Computed values

According to r²SCAN, Zr8CoNi3 (space group P422, No. 89) has a density of states within about 0.4 eV of the Fermi energy of 1.090 states/eV per atom, a highest zone-center phonon frequency of the computed cell of 204.4 cm⁻¹ and a mixing enthalpy with respect to I4/mcm Zr2Co and I4/mcm Zr2Ni of 3.145 meV/atom.
At the PBEsol level, V3TiRh2 (space group P4mm, No. 99) shows an elastic stiffness c33 of 324.0 GPa, an elastic stiffness c44 of 85.96 GPa, a Poisson's ratio νH in the Hill approximation of 0.355, a speed of sound (longitudinal, polycrystalline) of 6.111 km/s, a polycrystalline transverse sound velocity of 2.894 km/s and a Debye temperature from elastic wave velocities of 406.7 K.
At the DSH level, ZnSiN2 (space group R-3m) (-0.5% uniaxial strain along [11-20]) shows a theoretical lowest direct band-gap energy E_dir of 4.709 eV.
At the PBEsol level, RuCo2Ni2 (space group R-3m, No. 166) ((0001) in-plane biaxial strain of -0.8%) shows a lowest q = 0 optical phonon frequency ν_opt (minus sign if imaginary) of 87.91 cm⁻¹.
According to PET-OMAD-S (machine-learned potential), Mo2AuC (space group R3m, No. 160) has an enthalpy of formation of -0.07 eV per atom.
According to r²SCAN, pyrochlore Lu2Ti2O7 (uniaxial strain ∥ [001]: +1%, transverse dimensions constant) has a ⟨dNN⟩ of 2.013 Å, a shortest bond length from Ti to its first coordination sphere of 1.952 Å and a longest Ti bond length in the first coordination shell of 1.956 Å.
According to OFR2, BaMg2InGa (space group I4mm, No. 107) has an enthalpy of formation of -0.38 eV per atom.
At the PET-OMat-S (machine-learned potential) level, Ru2NiGa (space group P4/mmm, No. 123) (remark: without LO-TO splitting) shows a top zone-centre optical mode of 264 cm⁻¹.